{"compound": "LaY2Tl3S3TeSe2", "space_group": "No. 8", "method": "MACE-MPA-0 (machine-learned potential)", "volume per atom [Å³/atom]": 30.5}
{"compound": "Ge5S4Te", "space_group": "R-3m", "method": "LDA", "remark": "doubtful: it includes the strain energy of another functional's geometry", "heat of formation [eV per atom]": -0.39}
{"compound": "NaZnSb", "space_group": "P-6m2", "method": "r²SCAN", "heat of formation [eV per atom]": -0.37}
{"compound": "CdHg3Te4", "space_group": "No. 121", "system": "1 GPa", "method": "GGA-PBEsol", "calculated energy band gap [eV]": 0.00}
{"compound": "Au2Cu2InSn", "space_group": "I4mm", "method": "r²SCAN", "mass per unit volume [g/cm³]": 11.69, "mean distance to the closest neighbouring atom [angstrom]": 2.691, "lattice parameter a [angstrom]": 4.036, "unit-cell edge length c [angstrom]": 13.16, "avg. NN distance at the Au site (9 neighbors) [angstrom]": 2.766}
{"compound": "Li2CdSiTe4", "space_group": "No. 121", "method": "GGA-PBEsol", "heat of formation [eV per atom]": -0.48}
{"compound": "ScAlGe", "space_group": "No. 189", "method": "OFR2", "heat of formation [eV per atom]": -0.55}
{"compound": "Mg4ZnSSeTe3", "space_group": "Cm", "method": "GGA-PBEsol", "minimum optical phonon frequency ω_min at the Γ point (imaginary modes negative) [cm^-1]": 42.11}
{"compound": "BaGa2Ge2", "space_group": "I4/mmm", "system": "on the lattice of BaSn2Ge2", "method": "HSE06", "calculated energy band gap [eV]": 0.00}
{"compound": "ScLa2Y", "space_group": "No. 119", "method": "HISS", "minimum optical phonon frequency ω_min at the Γ point (imaginary modes negative) [cm^-1]": -36.10}
{"compound": "MoTeS4", "space_group": "P2/m", "system": "+2% biaxial strain in the (100) plane", "method": "r²SCAN+rVV10", "largest Te–ligand distance in the first coordination shell [angstrom]": 2.639, "ε⊥ (normal to the (100) plane) [%]": -1.431}
{"compound": "NaGa4", "space_group": "I4/mmm", "method": "vdW-DF", "heat of formation [eV per atom]": -0.16}
{"compound": "Li5BiF8", "space_group": "No. 12", "method": "r²SCAN", "heat of formation [eV per atom]": -2.89}
{"compound": "BaSr2Mg", "space_group": "No. 123", "method": "r²SCAN", "heat of formation [eV per atom]": 0.00}
{"compound": "Mg3ZnO4", "space_group": "No. 25", "system": "4 GPa", "method": "r²SCAN", "largest Mg–ligand distance in the first coordination shell [angstrom]": 2.092, "change in cell volume [%]": -2.557}
{"compound": "β-MoGe2", "space_group": "No. 139", "method": "r²SCAN", "remark": "doubtful", "bulk resistivity at room temperature [uOhm cm]": 27.4, "observed": "MoGe2 (phase not stated): resistivity = 153 μΩ cm"}